DFT results

| crystal | space group | method | result |
|---|---|---|---|
| orthorhombic GeIr₅Ti₂ | Pbam | r²SCAN | DOS at EF with SOC 0.38 per eV per atom |
| Sr5Se4S | I4/mmm | r2SCAN+rVV10 | ΔE(VB1–VB2) 0.00 eV |
| monoclinic F₃Fr₂Li | C2/m | r2SCAN + SOC | valence-band spin splitting 0.00 meV; VB spin-splitting coefficient α 0.00 eV Å; conduction-band spin splitting Δc 0.00 meV; spin-splitting strength α in the conduction band 0.00 eV Å |
| hexagonal AsSbSc₂ | P6₃/mmc | r²SCAN | DOS at EF with SOC 0.18 per eV per atom |
| monoclinic CaPu₂S₆Tl₃ | C2/m | r2SCAN+rVV10 | energy above hull (E_hull) 3 meV/atom; cohesive energy 4.43 eV/atom; density 7.00 g/cm3; formation energy E_f calculated with spin–orbit coupling (SOC) -1.467 eV/atom |
| monoclinic CoNiZr₃ | C2/m | r²SCAN | volume 18 A^3/atom |
| monoclinic Au₃Ir₂La₆Pt | C2/m | r²SCAN | product of resistivity and electron mean free path along the least favourable axis 23.8 ×10⁻¹⁶ Ω m² |
| monoclinic C₅H₅N₃O₄ | P2₁/c | r2SCAN+rVV10 | electron DOS effective mass 16 m₀; CB effective density of states at 300 K 1.6e+21 per cm³; CB1–CB2 separation 0.00 eV; effective mass of a hole (m*h) 7.5 m₀; hole DOS mass mdh 6.0 m₀; effective density of states at the valence band edge at 300 K 3.7e+20 per cm³ |